DFT results

At the rev-vdW-DF2 level, atomic H adsorbed on Si-terminated MnP-type RhSi(011) (axes b < a < c) precovered with 10.1 Si per nm² (supercell area of 1.58 nm²) (remark: the surface itself rearranges; the search may have missed a lower arrangement of the layer) shows a shortest H-Si distance (adsorbate H, surface Si) of 1.50 angstrom.

According to harmonic transition-state theory on r2SCAN+rVV10//rev-vdW-DF2, the reaction H2* + I* → HI* + H* on Al-terminated θ-CuAl2(001) precovered with 6.8 I per nm² (supercell area of 1.46 nm²) (remark: the same calculation in rev-vdW-DF2 missed its lab check on clean surfaces' barriers; the surface itself rearranges; the path may rise further; only an estimate, as no saddle converged) has a log10(kf/s⁻¹) at 200 °C, per site at unit coverages of 3.9, a log10(kf/s⁻¹) at 300 °C, per site at unit coverages of 5.0, a log10(kf/s⁻¹) at 400 °C, per site at unit coverages of 5.7 and a log10 kb (s⁻¹ per site, unit coverages) at 300 °C of 6.1.

At the rev-vdW-DF2//r2SCAN+rVV10 level, the etch reaction ZrF4(s) + 4 CH3COOH(g) → Zr(CH3COO)4(g) + 4 HF(g) of ZrF4 (bulk) [C2/c] (remark: only r2SCAN+rVV10 has a lab check's verdict) shows a ΔE_rxn per atom removed (overall reaction) of 2.55 eV.

At the LAK on r2SCAN geometries level, an O atom (bonded to 1 In and 2 Ga at 1.81 to 2.20 Å) in amorphous oxide with a metal composition of In:Ga:Zn = 2:3:1 (undefected host, quenched structure no. 4) (remark: such values missed their lab check; a learned potential made the glass) shows a nuclear quadrupole coupling constant C_Q of ¹⁷O of 5.19 MHz.

According to r2SCAN, a Ga atom (with a share of the trapped electrons; neighbours O at 1.85, 1.90 and 1.92 Å; nearest metal Zn at 2.57 Å; 1.43 Å from the defect) at an O vacancy (charge 0; the missing O was bonded to 1 Ga and 3 Zn; nearest metals Ga at 1.4 Å, Zn at 1.7 Å, Zn at 1.7 Å, Zn at 2.3 Å and Zn at 3.3 Å) in amorphous In-Ga-Zn oxide (In:Ga:Zn = 1:1:2) (remark: not checked against measurements; a learned potential made the glass; with the core hole its sign may differ) has an initial-state Ga 1s core-level binding energy shift relative to the Ga average in the defect-free film of 0.21 eV and an initial-state Ga 1s core-level binding energy shift relative to the same atom in the defect-free structure of 0.37 eV.

At the rev-vdW-DF2 level, bond scission in SiH3N(CH3)2* to give N(CH3)2* and SiH3* on Si-terminated Mo3Si(110) with a pre-existing Br adlayer of 7.4 atoms per nm² (supercell area of 1.35 nm²) (remark: this method missed its lab check on clean surfaces' barriers) shows an ETS − EIS, with the adsorbed reactant as initial state of 3.20 eV and a saddle-point energy with respect to the gaseous reactant of 2.78 eV.

According to r2SCAN, the Ge-P pair (Ge_Si–P_Si) in beta-trisilicon tetranitride (μ_tot(q = -2) = 1 μB, μ_tot(q = -3) = 0 μB) (remark: it has rearranged away from the named sites; one charge is never the lowest (negative U); the pair isn't bound at some charges; such values missed their lab check) has a Franck–Condon energy EFC in final charge state -2, from the ground-state geometry of initial charge state -3 of 1.30 eV, a Huang–Rhys factor in charge state -2, starting from the geometry of charge state -3 of 27, an effective phonon frequency ħΩ for charge state -2 in the -2/-3 configuration coordinate diagram of 43 meV, a Franck–Condon energy EFC in final charge state -3, from the ground-state geometry of initial charge state -2 of 1.27 eV, a Huang–Rhys factor in charge state -3, starting from the geometry of charge state -2 of 22 and an effective phonon frequency ħΩ for charge state -3 in the -2/-3 configuration coordinate diagram of 51 meV.

At the DD-PBE0 on HSE06 geometries level, the Cl-Ta pair (Cl_O–Ta_Zr) in baddeleyite (zirconium oxide) (charge +1, spin 1/2, on the O site with 3 Zr at a mean 2.09 Å, about C1 symmetry, nucleus: Cl with 1 Ta at 2.37 Å, 2 Zr at 2.45 to 2.61 Å and 3 O at 2.63 to 2.71 Å, part of the defect, 2.37 Å from the atom with the most spin) (remark: the isotropic part lacks core polarization) shows a ³⁵Cl isotropic HFCC of -5.60 MHz and an anisotropic HFCC b for ³⁵Cl (A∥ = a_iso + 2b) of 1.41 MHz.